With r2SCAN, we obtain for a Ga atom (bonded to 4 O at 1.82 to 1.88 Å) (the lower in coupling of 2 such) in InGaZnO4 (amorphous, low density, 4.75 g/cm³) (pristine, quenched model 7) (remark: such values missed their lab check; a learned potential made the glass) a quadrupole coupling C_Q of ⁷¹Ga of -10.6 MHz and a field-gradient asymmetry η of 0.55. Calculations on a Ga atom (bonded to 5 O; 3.98 Å from the defect) at interstitial H (charge -1; as a hydroxyl; nearest metals Ga at 2.4 Å, Ga at 2.4 Å, Ga at 2.8 Å, Ga at 3.2 Å and Ga at 3.4 Å) in a-Ga2O3 with HSE06 on r2SCAN geometries (remark: such values missed their lab check; a learned potential made the glass; metals trap two of the electrons, and in HSE06 such forms are almost never as stable as charge +1; includes a lasting rearrangement of the glass) yield a quadrupole coupling C_Q of ⁷¹Ga of 22.7 MHz.